At the r²SCAN-D4//ωB97X-D3(BJ) level, the gas-phase ion-pair formation e⁻ + BBr3(OMe2) → BBr2(OMe2)⁺ + Br⁻ + e⁻ (remark: not checked against measurements) shows a thermochemical threshold at 0 K of 6.06 eV. According to CCSD(T)//ωB97X-D3(BJ), the gas-phase dissociative electron attachment e⁻ + GeMeF3 → GeF3⁻ + CH3 (remark: not checked against measurements) has a thermochemical threshold at 0 K of 0.00 eV. At the CCSD(T)//ωB97X-D3(BJ) level, the gas-phase dissociative electron attachment e⁻ + MoMe(CO) → Mo(CO)⁻ + CH3 (remark: not checked against measurements; a ground state's spin is unsure) shows a thermochemical threshold at 0 K of 1.62 eV. According to ωB97M-V//ωB97X-D3(BJ), the gas-phase ion-pair formation e⁻ + MoOCl(OtBu) → MoO(OtBu)⁺ + Cl⁻ + e⁻ (remark: not checked against measurements) has a thermochemical threshold at 0 K of 8.18 eV. According to ωB97M-V//ωB97X-D3(BJ), the electron-induced cleavage of a free Pt(CO)2 molecule into neutral Pt(CO), the CO⁺ fragment ion and 2 outgoing electrons (remark: not checked against measurements) has a thermochemical threshold at 0 K of 16.19 eV. According to B2GP-PLYP-D3(BJ)//ωB97X-D3(BJ), the gas-phase dissociative ionization e⁻ + Bi(NMe2)3 → Bi(NMe2)2⁺ + NMe2 + 2 e⁻ (remark: not checked against measurements) has a thermochemical threshold at 0 K of 7.97 eV. At the r²SCAN-D4//ωB97X-D3(BJ) level, the gas-phase dissociative electron attachment e⁻ + PbO → Pb + O⁻ (remark: not checked against measurements; an atom's spin-orbit lowering may be too small) shows a thermochemical threshold at 0 K of 2.61 eV. According to B2GP-PLYP-D3(BJ)//ωB97X-D3(BJ), the gas-phase ion-pair formation e⁻ + pyrimidine → C4H3N2⁺ (SMILES [c]1cncnc1) + H⁻ + e⁻ (remark: not checked against measurements) has a thermochemical threshold at 0 K of 13.14 eV. According to r²SCAN-D4//ωB97X-D3(BJ), the gas-phase dissociative ionization e⁻ + Hf(NMe2)(OH)3 → Hf(OH)3 + NMe2⁺ + 2 e⁻ (remark: not checked against measurements; a ground state's spin is unsure; the ion is taken intact, though it has a lower isomer) has a thermochemical threshold at 0 K of 12.34 eV. According to ωB97M-V//ωB97X-D3(BJ), the gas-phase dissociative ionization e⁻ + GaMe(iPr) → Ga(iPr) + CH3⁺ + 2 e⁻ (remark: not checked against measurements) has a thermochemical threshold at 0 K of 11.16 eV. According to B2GP-PLYP-D3(BJ)//ωB97X-D3(BJ), the gas-phase dissociative electron attachment e⁻ + ZrOF → ZrF⁻ + O (remark: not checked against measurements; spin-contaminated) has a thermochemical threshold at 0 K of 7.13 eV. At the ωB97M-V//ωB97X-D3(BJ) level, dissociative ionization of gaseous CF3O into CF3 + O⁺ + 2 e⁻ by electron impact (parent molecule: trifluoromethoxy radical) (remark: not checked against measurements; unsure, as CCSD(T) disagrees) shows a thermochemical threshold at 0 K of 18.08 eV.